{"compound": "AsCdSb", "space_group": "I2_12_12_1", "method": "r2SCAN+rVV10", "heat of formation [eV/atom]": -0.09}
{"compound": "InK11O16P4", "space_group": "P1", "method": "r2SCAN+rVV10", "heat of formation [eV/atom]": -2.37}
{"compound": "BeCl2", "space_group": "Cmce", "method": "HSE06+D3", "heat of formation [eV/atom]": -1.34, "experiment": "BeCl2 (α): formation enthalpy = -1.693 eV/atom (298 K)"}
{"compound": "Al2B6Ti", "space_group": "P6/mmm", "method": "r2SCAN", "heat of formation [eV/atom]": -0.36}
{"compound": "AlB2", "space_group": "P6/mmm", "method": "r2SCAN", "heat of formation [eV/atom]": -0.04, "experiment": "formation enthalpy = -66.94 kJ/mol (298 K)"}
{"compound": "Mg2GeSiAs4", "space_group": "I-4", "method": "r2SCAN+rVV10", "heat of formation [eV/atom]": -0.38}
{"compound": "Nb3As2Te2", "space_group": "P-3m1", "method": "r2SCAN+rVV10", "heat of formation [eV/atom]": -0.65}
{"compound": "Ca2InLaTe4", "space_group": "Cmmm", "method": "r2SCAN", "heat of formation [eV/atom]": -1.55}